First-principles data

With DFT-r2SCAN, we obtain for Mn3NiAl4 (space group No. 123) a σ_abs/V for a small spherical nanoparticle in water at λ = 400–700 nm of 17 μm²/μm³ and a σ_abs/V for a small spherical nanoparticle in water at λ = 700–1350 nm of 5.4 μm²/μm³.